## amorphous SiO2 with 4.1 Si-CH3 per nm², recoil ejection of Si from the surface, kick along the outward normal to the Si atom, which has 4 Si-O bonds to the surface and lies 5.60 Å below the highest atom, 1.45 nm² cell at 0 K
PBEsol on r²SCAN geometries results
remark: not checked against measurements; a learned potential made the glass
vertical dissociation energy for removing a neutral silicon atom at fixed geometry: 21.42 eV

## m-HfO2, (La_Hf + Zr_Hf) complex, net spin 2 μB at charge +1 and 1 μB at charge 0
HISS results
remark: the host itself traps this carrier about as well; this method missed its lab check
donor level (+/0) above Ev: 0.70 eV
donor level (+/0) below Ec: 5.87 eV

## Rh(Me-amd)(CO)2* -> Rh(CH3NC(CH3)NCH2)(CO)2* + H* on Rh(111) with 5.1×10¹⁴ C2H5 cm⁻² preadsorbed, 1.57 nm² cell, Me-amd: N,N'-dimethylacetamidinate
harmonic transition-state theory on r²SCAN+rVV10//rev-vdW-DF2 results
remark: the same calculation in rev-vdW-DF2 missed its lab check on clean surfaces' barriers; any barrier to entering the layer is left out; the slab's lower magnetic state isn't used; may be too fast, as any rise to the separated fragments isn't counted
log10 γ (reaction probability per gas-phase collision with the surface, no blocking by the layer, 300 °C): 0.0